β-Si3N4(0001) surface with 6.0 OH/nm² and 6.0 NH/nm², ordered monolayer of the silanetriol C18H40O3Si (O-H* + R-Si(OH)3 → O-Si(OH)2R* + H2O, R = octadecyl), coverage 4 molecules nm⁻², 2 per surface cell by rev-vdW-DF2 (remark: the silanes aren't cross-linked) → number of gauche dihedrals in the tail chains 0 per cell, average number of bonds to the surface 1 per molecule, average length of the bonds between the molecule's silicon and surface oxygen 1.64 angstrom
amorphous indium-zinc oxide (1:3 In:Zn), In atom (with a share of the trapped electrons; neighbours O at 2.17, 2.22, 2.24 and 2.52 Å; nearest metal Zn at 2.82 Å; 1.39 Å from the defect) at an O vacancy (charge 0; the missing O was bonded to 2 In and 2 Zn; nearest metals In at 1.4 Å, Zn at 2.1 Å, In at 2.7 Å, Zn at 3.2 Å and Zn at 3.3 Å) by DFT (r2SCAN) (remark: such values missed their lab check, which had only other elements; a learned potential made the glass; includes a lasting rearrangement of the glass) → QCC C_Q for In-115 -244 MHz, η (EFG) 0.51